Computed values

Calculations on C4O2S4 in No. 14 with r²SCAN+D4 yield a lattice energy of 93.3 kJ mol⁻¹ and a lattice energy without dispersion correction of 42.1 kJ mol⁻¹.
With r²SCAN+rVV10, we obtain for TaI5 in No. 12 a lattice energy of 197.3 kJ mol⁻¹.
With r²SCAN+D4, we obtain for As6O5Cl8 in No. 1 a lattice energy of 162.3 kJ mol⁻¹.
Calculations on TaXeF7 in No. 1 with r²SCAN+D4 yield a lattice energy of 74.9 kJ mol⁻¹.
Calculations on SbAsF8 in No. 11 with r²SCAN+D4 yield a lattice energy of 126.9 kJ mol⁻¹.
With r²SCAN+D4, we obtain for HgIBr in No. 62 a lattice energy of 76.0 kJ mol⁻¹.
With r²SCAN+D4, we obtain for ZnHg3Cl4 in No. 12 a lattice energy of 386.5 kJ mol⁻¹.
With optB86b-vdW, we obtain for B2F4 in P21/c a lattice energy of 59.0 kJ mol⁻¹.
Calculations on SnCl2 in P21/c with r²SCAN+rVV10 yield a lattice energy of 142.5 kJ mol⁻¹ and a lattice energy without dispersion correction of 87.7 kJ mol⁻¹.
With r²SCAN+D4, we obtain for PtCOCl2 in No. 84 a lattice energy of 78.8 kJ mol⁻¹.
With r²SCAN+D4, we obtain for O in No. 41 a lattice energy of 21.2 kJ mol⁻¹.
With r²SCAN+D3, we obtain for OsC2O2I3 in No. 8 a lattice energy of 172.4 kJ mol⁻¹.
Calculations on HgCl2 in No. 62 with rev-vdW-DF2 yield a lattice energy of 74.3 kJ mol⁻¹.
Calculations on WAsOF7 in No. 11 with r²SCAN+D4 yield a lattice energy of 90.8 kJ mol⁻¹.
With r²SCAN+D4, we obtain for C2N4TeS in Pc a lattice energy of 115.2 kJ mol⁻¹ and a lattice energy without dispersion correction of 71.5 kJ mol⁻¹.
With r²SCAN+D4, we obtain for calomel (HgCl) a lattice energy of 148.3 kJ mol⁻¹.
With r²SCAN+D4, we obtain for TaI3Br2 in No. 59 a lattice energy of 65.7 kJ mol⁻¹.
With r²SCAN+D4, we obtain for CNBr in Pmmn a lattice energy of 51.4 kJ mol⁻¹ and a lattice energy without dispersion correction of 35.8 kJ mol⁻¹.
Calculations on HgH2 in No. 36 with rev-vdW-DF2 yield a lattice energy of 29.1 kJ mol⁻¹.
Calculations on As2P12Se6 in No. 1 with r²SCAN+D4 yield a lattice energy of 218.7 kJ mol⁻¹.
Calculations on InI2Br in No. 12 with r²SCAN+rVV10 yield a lattice energy of 99.4 kJ mol⁻¹.
Calculations on HTeOF5 in P21 with r²SCAN+D4 yield a lattice energy of 60.7 kJ mol⁻¹.
With r²SCAN+rVV10, we obtain for H2SO4 in No. 15 a lattice energy of 112.5 kJ mol⁻¹.
Calculations on PClF4 in No. 63 with r²SCAN+D4 yield a lattice energy of 37.2 kJ mol⁻¹.
With r²SCAN+D4, we obtain for SBr2 in No. 34 a lattice energy of 47.6 kJ mol⁻¹ and a lattice energy without dispersion correction of 23.5 kJ mol⁻¹.
Calculations on Pt2TeCl6 in P-1 with r²SCAN+D4 yield a lattice energy of 213.1 kJ mol⁻¹.
Calculations on P2O2F4 in No. 11 with r²SCAN+rVV10 yield a lattice energy of 68.0 kJ mol⁻¹ and a lattice energy without dispersion correction of 33.0 kJ mol⁻¹.
Calculations on AsClF4 in No. 59 with rev-vdW-DF2 yield a lattice energy of 33.5 kJ mol⁻¹.
Calculations on AsCl3 in Pnma with r²SCAN+D4 yield a lattice energy of 53.8 kJ mol⁻¹.
With r²SCAN+D4, we obtain for HgBrCl in Cmc21 a lattice energy of 80.4 kJ mol⁻¹.
Calculations on AuI2Br in P-1 with r²SCAN+rVV10 yield a lattice energy of 165.3 kJ mol⁻¹.
With rev-vdW-DF2, we obtain for GaBrCl2 in C2/m a lattice energy of 84.2 kJ mol⁻¹.